DFT results

When the (010) facet of Zn$_{2}$SiF$_{8}$ [C2/m, no. 12] (9.7 Å thick) is calculated with AM05, the EA is 4.38 eV.
When the (110) surface of Zn2SnO4 [Cmmm] (9.6 Å film) is calculated with SCAN+rVV10, the EA is 4.67 eV. Measurements on Zn2SnO4 (Fd-3m) find an electron affinity of 4.33 eV.
We ran optB86b-vdW on the (11-20) surface of Ca2SnTe3 [P-3m1] (13.4 Å film) and found that its EA is 3.29 eV.
We ran PBEsol on the (11-20) facet of LiNbO3-type TiMgO$_{3}$ [R3c, no. 161] (7.6 Å thick) and found that its EA is 3.90 eV.
When the (110) facet of CdCu$_{2}$SiS$_{2}$Se$_{2}$ [Fmm2, no. 42] (5.5 Å thick) is calculated with r²SCAN, the EA is 4.61 eV.
When the (11-20) surface of Ca2AuO2Br [R-3m] (3.8 Å film) is calculated with PBEsol, the EA is 1.85 eV.
When the (100) surface of Fr2RbNbTe4 [I-42m] (9.2 Å film) is calculated with PBEsol (remark: doubtful: the cells may differ in a second way, such as a distortion that only some of them made, so their differences needn't come from the stated change), the EA is 3.61 eV.
We ran AM05 on the (001) facet of AuKS$_{3}$ [C2/c, no. 15] (3.4 Å thick) and found that its EA is 2.35 eV.
We ran HSE06 on the (11-20) facet of ordered In$_{0.25}$Al$_{0.75}$N [R3m, no. 160] (4.8 Å thick) and found that its EA is 3.65 eV.
When the (100) facet of InBiSe$_{3}$ [Pnma, no. 62] (9.8 Å thick) is calculated with PBEsol, the EA is 5.14 eV.
When a neutral vacant Ga site (VGa) in a sheet of GaSF (48-atom simulation cell) is calculated with r2SCAN+D3(BJ) (remark: doubtful), the EA is 6.13 eV.
When the (010) surface of In4AlAs3Sb2 [Cm] (8.7 Å film) is calculated with HSE12, the EA is 3.63 eV.
When Te substituting for Se (3-fold site) in a sheet of SbSe2 (1 in 48) is calculated with PBEsol, the EA is 4.06 eV.
We ran TASK on a 2D slab of CdSnSCl₂ [#63] (2-layer) and found that its EA is 2.30 eV.
We ran r2SCAN+SOC on a sheet of In2Ga2S3Te3 (remark: doubtful) and found that its EA is 4.73 eV.
When the (010) facet of Sr$_{2}$ZnPBi [P2$_{1}$/m, no. 11] (6.7 Å thick) is calculated with HSE06, the EA is 2.90 eV.
When a 2D sheet of Au$_{2}$MgF$_{8}$ [C2/m, no. 12] (2 monolayers) is calculated with HISS+SOC, the EA is 5.00 eV.
We ran HISS on the (11-20) surface of Mg2Cd3STe4 [R3m] (8.9 Å film) and found that its EA is 3.35 eV.
We ran HISS on the (010) facet of KRbSe$_{5}$ [Cm, no. 8] (21.0 Å thick) (remark: doubtful: the cells may differ in a second way, such as a distortion that only some of them made, so their differences needn't come from the stated change) and found that its EA is 2.97 eV.
We ran HISS on the (100) facet of ZrRa$_{2}$O$_{4}$ [I4/mmm, no. 139] (10.5 Å thick) and found that its EA is 1.02 eV.
We ran HISS on the (100) facet of Si$_{3}$Ge$_{2}$Sn [I-4m2, no. 119] (d$_{slab}$ = 6.0 Å, hydrogen termination) and found that its EA is 3.10 eV.
When a 2D sheet of ordered Hf$_{0.2}$Zr$_{0.8}$Se$_{2}$ [C2/m, no. 12] (1 monolayer) is calculated with r2SCAN+D3(BJ), the EA is 5.10 eV.
We ran HSE12s on a (001) film of CaTiF6 (about 8 Å thick, with Br for the outermost F) and found that its EA is 4.41 eV.
We ran r²SCAN on the (11-20) facet of HgBeS$_{2}$ [R3m, no. 160] (9.3 Å thick) and found that its EA is 4.15 eV.